Task: estimate the DFT-PBEsol result for a (100) slab of FeSbAs [Pmn21] (thickness t = 7.6 Å) (remark: doubtful: it includes the strain energy of another functional's geometry).
Answer: surface energy 1.41 J/m2

Q: What does PET-OMAD-S (machine-learned potential) give for HfTi3N2 [Amm2]?
A: The volume is 12.8 Å³/atom.

Q: What does DFT-r2SCAN give for a (110) slab of pyrite-type palladium diselenide (thickness t = 6.7 Å) (remark: doubtful: it includes the strain energy of another functional's geometry)?
A: The surface energy is 0.57 J/m2.

Task: estimate the PBE+rVV10L result for a (001) slab of rocksalt barium monoselenide [Fm-3m] (thickness t = 16.4 Å) (remark: doubtful: it includes the strain energy of another functional's geometry).
Answer: surface energy 0.38 J/m2

As measured, bulk GaP (F-43m) has a smallest direct gap of 2.77 eV (298 K, spectroscopic ellipsometry).
Task: estimate the DFT-PBE result for the (110) surface of zinc-blende GaP [F-43m] (11.5 Å film).
Answer: calculated smallest direct gap 1.694 eV

Task: estimate the PBE+D3(BJ) result for a free-standing 2D crystal of Ti2Te2P [R-3m] (1 monolayer).
Answer: mean distance to the nearest neighbour 2.577 Å, height between the outermost atoms 6.304 Å and lattice constant a 3.583 Å

Task: estimate the DFT (LDA) result for a (100) slab of Rb2PdTe2 [Immm] (thickness t = 5.9 Å).
Answer: surface energy 0.63 J/m2

Experimentally, BeO (P63mc) has an electron affinity of 1.5 eV.
Q: What does HSE06@PBE give for a (10-10) slab of wurtzite beryllium monoxide (thickness t = 9.3 Å)?
A: The electron affinity is 1.10 eV.